- a-InGaZnO$_4$ (cooling rate 3 K/ps), O atom (bonded to 2 In, 1 Ga and 1 Zn; 2.81 Å from the defect) at interstitial H (charge -1; as H on metal; nearest metals In at 1.9 Å, In at 2.0 Å, Ga at 2.7 Å, Ga at 2.8 Å and Zn at 3.0 Å): r2SCAN (remark: such values missed their lab check; a learned potential made the glass; usually not the lowest form at this charge; the sign means little, as η is near 1) ¹⁷O quadrupole coupling constant (C_Q) 2.10 MHz, quadrupolar asymmetry parameter η$_Q$ 0.97